Formula, Symmetry, System, Method, Remark, Result, lab value
Mn3Ir13, Amm2, -, HSE, not the ground state; doubtful, volume 14.1 Å³ per atom, -
tetragonal AgZn2GaO4, #121, at 4 GPa, GGA-PBEsol, -, density of states within about 0.2 eV of the Fermi level 0.197 states/eV per atom, -
cubic KLi3Ta4O12, #204, -, LDA, doubtful: it includes the strain energy of another functional's geometry, formation energy -3.05 eV per atom, -
tetragonal Cu2AuGaSe4, #121, -, GGA-PBEsol, "doubtful: the average over energy may be far from the value at the Fermi level itself, and can even change the other way", density of states within about 0.2 eV of the Fermi level 0.602 states/eV per atom, -
monoclinic RhNiSi3Ge, #10, -, GGA-PBEsol, -, formation energy -0.42 eV per atom, -
Nb2MoIr3Co6, Pmmm, "+2.4% biaxial strain in the (001) plane, other dimensions held", r²SCAN, doubtful, "energy relative to the unstrained cell 23.72 meV/atom; mean in-plane stress, positive in tension 11.47 GPa", -
tetragonal MnAgIn2Te4, #121, -, GGA-PBEsol, -, volume 32.9 Å³ per atom, -
monoclinic WCl3Br, #12, -, r2SCAN+D3(BJ), -, calculated smallest direct gap 0.542 eV, -
Rb2InAsBr6, R-3, -, HSE, -, electron effective mass 0.20 electron masses, -
tetragonal Fe6TlGe, #123, -, LDA, -, magnetic moment 1.69 μB per atom, -
monoclinic ScBr2I, #12, +1.2% equibiaxial strain in (001), HSE06+D3, -, calculated band gap 3.70 eV, -
rhombohedral Sb3AsTe3, #166, -, r2SCAN+D3(BJ), -, lattice constant a 4.209 Å; lattice constant c 83.19 Å; density 6.424 g/cm³; mean distance to the nearest neighbour 2.947 Å, -
rhombohedral V2InN, #160, -, SG4, -, formation energy -0.70 eV per atom, -
monoclinic Zr2IClBr4, #8, Cm atomic arrangement with 67% mixed pairs, rev-vdW-DF2, doubtful: it relaxed to a cell whose proportions differ from the given one's by over 8%, formation energy -1.64 eV per atom, -
tetragonal niobium diselenide, #88, -, HSE, -, calculated band gap 0.43 eV, "NbSe2 (P63/mmc): band gap 0 eV (a metal, no gap)"
Fe5Pt3, I4/mmm, -, HSE, -, magnetic moment 2.15 μB per atom, -